Calculations on trigonal silicon carbide (P3m1, no. 156) (at a temperature of 600 K) with r²SCAN yield a 50% quantile of the κL-weighted phonon frequency distribution of 199 cm^-1 and a 90% quantile of the κL-weighted phonon frequency distribution of 395 cm^-1.
Calculations on CrOSe (C2/m) (at 600 K) with r²SCAN yield a 50% quantile of the κL-weighted phonon frequency distribution of 66 cm^-1 and a 90% quantile of the κL-weighted phonon frequency distribution of 190 cm^-1.
With r²SCAN, we obtain for tetragonal strontium chromate (I41/a, no. 88) (at a temperature of 600 K) a 50% quantile of the κL-weighted phonon frequency distribution of 67 cm^-1 and a 90% quantile of the κL-weighted phonon frequency distribution of 368 cm^-1.
Calculations on cubic MgVO2 (Fd-3m, no. 227) (at a temperature of 600 K) with r2SCAN+U yield a 50% quantile of the κL-weighted phonon frequency distribution of 96 cm^-1 and a 90% quantile of the κL-weighted phonon frequency distribution of 294 cm^-1.
With r²SCAN, we obtain for rhombohedral Sr2BiIn3O8 (R3m, no. 160) (at a temperature of 600 K) a 50% quantile of the κL-weighted phonon frequency distribution of 39 cm^-1 and a 90% quantile of the κL-weighted phonon frequency distribution of 137 cm^-1.
With r²SCAN, we obtain for cubic CuFeCr4Se4S4 (F-43m, no. 216) (at a temperature of 300 K) a 50% quantile of the κL-weighted phonon frequency distribution of 48 cm^-1 and a 90% quantile of the κL-weighted phonon frequency distribution of 88 cm^-1.
Calculations on Sr3Ga3Ge2NbO14 (P321) (at 600 K) with r²SCAN yield a 50% quantile of the κL-weighted phonon frequency distribution of 53 cm^-1 and a 90% quantile of the κL-weighted phonon frequency distribution of 301 cm^-1.
With r2SCAN+rVV10, we obtain for monoclinic Sr2P2Se6 (P21/c, no. 14) (at a temperature of 600 K) a 50% quantile of the κL-weighted phonon frequency distribution of 30 cm^-1 and a 90% quantile of the κL-weighted phonon frequency distribution of 79 cm^-1.